Within PBE+D3(BJ), ordered W0.75Mo0.25STe (space group No. 6) (+3% uniaxial strain along [010], other dimensions held) is found to have a DOS within ~0.4 eV of EF of 0.321 states/eV per atom, a strain energy of 9.152 meV atom⁻¹ and a σ (uniaxial, tension positive) of 4.419 GPa.
Within HSE06, Ge2SbAsTe5 (space group No. 156) (remark: doubtful: the step to a band edge, which was taken from another method's bands, may not hold here) is found to have a calculated minimum direct band gap of 0.422 eV.